Relaxed structures from a DFT study of these cases:
- bulk polar (Pca21) HfO2; stress-free
- bulk hcp Ru; stress-free
- a shorted capacitor of polar (Pca21) HfO2 (111) between Ru(0001) electrodes; 6 cation planes thick, hcp Ru strained to fit the film, abrupt single-domain model

They can include metastable forms, forms that only their symmetry keeps from distorting, and reference structures, such as a clean host or a free molecule. Many lattices were held, and may come from another functional. Learned potentials proposed many of the starting structures, and made any amorphous part.

A periodic stack of film and electrode (2 F, 24 Hf, 46 O and 42 Ru atoms), relaxed in r2SCAN+rVV10 with its third lattice vector free:
114
Lattice="-3.4706 6.1986 0 -7.2375 0 0 -0.6633 0.9048 30.7687" pbc="T T T"
Hf -8.902 3.212 0.134
O -3.497 1.981 0.467
O -6.893 2.924 0.937
O -8.998 5.374 0.914
O -0.647 0.42 1.686
O -4.561 3.75 1.879
O -6.792 6.191 2.039
O -1.839 3.204 2.244
Hf -3.542 2.039 2.717
O -5.457 1.164 2.759
Hf -7.257 2.094 2.848
Hf -8.622 5.259 2.956
Hf -5.134 5.325 3.046
O -6.903 4.089 3.464
O -1.753 1.215 3.782
O -3.194 5.078 3.848
O -4.093 2.549 4.599
O -8.026 5.824 4.902
O -6.811 2.104 5.015
O -5.314 5.316 5.181
O -8.932 3.282 5.646
Hf -6.988 4.126 5.683
Hf -3.494 4.208 5.788
Hf -1.391 1.169 5.869
Hf -5.135 1.247 5.975
O -10.38 6.2 6.397
O -5.207 3.325 6.714
O -3.194 1.007 6.786
O -7.557 4.635 7.564
O -8.026 1.748 7.823
O -3.032 4.211 7.943
O -5.318 1.223 8.11
O -5.167 5.399 8.547
Hf -10.468 6.24 8.625
Hf -6.972 6.31 8.716
Hf -4.866 3.288 8.798
Hf -8.596 3.357 8.921
O -3.144 2.105 9.329
O -6.653 3.114 9.748
O -8.686 5.439 9.676
O -7.596 0.586 10.493
O -4.229 3.896 10.688
O -6.501 6.292 10.861
O -8.765 3.338 11.061
O -5.174 1.29 11.521
Hf -3.217 2.141 11.497
Hf -6.976 2.224 11.685
Hf -8.294 5.388 11.756
Hf -4.812 5.446 11.86
O -6.557 4.213 12.331
O -1.493 1.359 12.634
O -10.118 5.257 12.628
O -3.959 2.856 13.218
O -7.554 6.082 13.664
O -6.609 2.215 13.89
F -8.572 3.668 14.003
O -4.951 5.5 14.066
Hf -3.273 4.228 14.572
Hf -6.654 4.366 14.601
Hf -1.055 1.272 14.739
Hf -4.797 1.44 14.72
F -9.883 6.225 14.873
O -2.853 2.036 15.216
O -4.98 3.455 15.381
Ru -2.886 1.787 17.328
Ru -7.556 2.673 17.313
Ru -7.034 5.338 17.283
Ru -5.521 0.9 17.397
Ru -4.964 3.578 17.405
Ru -9.533 4.462 17.362
Ru -4.347 6.243 17.378
Ru -7.082 1.192 19.428
Ru -4.479 2.056 19.408
Ru -1.85 2.968 19.402
Ru -6.518 3.867 19.411
Ru -3.866 4.739 19.423
Ru -5.91 6.486 19.394
Ru -8.523 5.607 19.467
Ru -5.537 0.9 21.531
Ru -2.917 1.784 21.503
Ru -7.555 2.678 21.515
Ru -4.947 3.558 21.508
Ru -9.585 4.436 21.527
Ru -6.965 5.329 21.522
Ru -4.373 6.205 21.513
Ru -4.452 2.075 23.643
Ru -7.082 1.183 23.659
Ru -1.873 2.959 23.667
Ru -6.494 3.842 23.651
Ru -3.885 4.74 23.667
Ru -8.523 5.601 23.676
Ru -5.902 6.505 23.679
Ru -5.508 0.908 25.748
Ru -7.557 2.671 25.749
Ru -4.946 3.558 25.747
Ru -2.928 1.777 25.808
Ru -9.603 4.423 25.801
Ru -6.947 5.317 25.778
Ru -4.367 6.216 25.831
Ru -6.976 1.27 27.797
Ru -4.459 2.049 27.781
Ru -1.848 2.899 27.818
Ru -6.461 3.844 27.754
Ru -8.493 5.586 27.758
Ru -3.935 4.718 27.869
Ru -5.977 6.47 27.894
O -8.478 5.361 29.728
O -6.26 1.981 29.941
O -1.737 2.515 29.865
O -3.956 5.064 29.993
O -6.126 6.208 30.334
Hf -5.819 4.076 30.644
Hf -4.185 7.066 30.602
Hf -7.984 7.084 30.698

A periodic stack of film and electrode (2 F, 24 Hf, 46 O and 42 Ru atoms), relaxed in r2SCAN+rVV10 with its third lattice vector free:
114
Lattice="-3.4706 6.1986 0 -7.2375 0 0 -0.2536 3.3717 30.8625" pbc="T T T"
Hf -5.141 3.234 -0.003
Hf -8.946 3.152 0.223
O -3.468 1.949 0.528
O -8.914 5.311 0.788
O -6.953 3.051 0.993
O -0.605 0.417 1.66
O -4.545 3.732 1.923
O -6.779 6.19 2.066
O -1.872 3.205 2.29
O -5.454 1.157 2.731
Hf -3.533 1.999 2.778
Hf -7.244 2.092 2.858
Hf -8.606 5.263 2.927
Hf -5.114 5.342 3.063
O -6.896 4.09 3.475
O -1.733 1.21 3.788
O -3.175 5.09 3.848
O -4.092 2.544 4.621
O -8.017 5.837 4.874
O -6.798 2.102 5.015
O -5.3 5.318 5.186
O -1.688 3.28 5.645
Hf -6.983 4.131 5.686
Hf -3.486 4.211 5.801
Hf -1.378 1.174 5.891
Hf -5.129 1.242 5.998
O -10.366 6.2 6.403
O -5.205 3.326 6.723
O -3.187 1.004 6.788
O -7.563 4.652 7.556
O -0.776 1.752 7.824
O -3.029 4.21 7.942
O -5.309 1.227 8.123
O -5.159 5.401 8.547
Hf -3.222 6.238 8.636
Hf -6.965 6.312 8.737
Hf -4.853 3.292 8.815
Hf -8.595 3.362 8.928
O -3.13 2.109 9.333
O -6.651 3.124 9.735
O -8.684 5.435 9.671
O -3.816 6.77 10.494
O -4.219 3.905 10.712
O -6.497 6.29 10.874
O -1.528 3.347 11.066
O -5.159 1.296 11.491
Hf -3.219 2.151 11.53
Hf -6.97 2.216 11.664
Hf -8.304 5.384 11.767
Hf -4.818 5.454 11.896
O -6.559 4.207 12.31
O -4.951 7.548 12.607
O -2.874 5.31 12.692
O -3.898 2.824 13.278
O -7.615 6.014 13.664
O -6.551 2.186 13.789
O -4.986 5.5 14.077
O -1.349 3.514 14.335
Hf -6.694 4.264 14.522
Hf -3.21 4.283 14.605
Hf -4.51 7.514 14.684
Hf -8.321 7.573 14.717
O -2.732 6.318 15.255
O -6.396 7.849 15.349
O -4.979 3.392 15.409
Ru -9.32 6.603 17.323
Ru -0.544 2.302 17.426
Ru -5.176 3.198 17.434
Ru -7.228 4.898 17.402
Ru -6.543 7.569 17.386
Ru -2.518 4.034 17.477
Ru -4.591 5.795 17.454
Ru -8.169 7.842 19.415
Ru -2.072 2.53 19.487
Ru -6.728 3.443 19.485
Ru -4.094 4.308 19.485
Ru -8.731 5.205 19.483
Ru -6.143 6.075 19.459
Ru -3.524 6.981 19.456
Ru -5.166 3.125 21.57
Ru -2.556 4.022 21.582
Ru -7.195 4.911 21.583
Ru -4.589 5.796 21.564
Ru -9.218 6.689 21.568
Ru -6.629 7.562 21.567
Ru -4.004 8.446 21.576
Ru -6.717 3.42 23.715
Ru -4.095 4.311 23.705
Ru -8.751 5.193 23.729
Ru -6.13 6.075 23.703
Ru -3.521 6.965 23.725
Ru -8.165 7.832 23.721
Ru -5.548 8.742 23.731
Ru -5.157 3.156 25.789
Ru -7.191 4.899 25.814
Ru -4.589 5.788 25.823
Ru -6.592 7.541 25.814
Ru -2.57 4.018 25.855
Ru -9.246 6.655 25.853
Ru -4.011 8.44 25.857
Ru -6.673 3.441 27.833
Ru -6.089 6.059 27.848
Ru -8.15 7.854 27.771
Ru -4.156 4.274 27.897
Ru -1.486 5.14 27.899
Ru -3.574 6.978 27.941
Ru -5.602 8.71 27.903
F -7.949 7.653 29.849
O -1.376 4.956 29.995
O -3.559 7.455 30.115
O -5.751 8.639 30.527
Hf -3.827 9.475 30.593
Hf -4.048 3.4 30.742
F -5.955 4.624 30.654
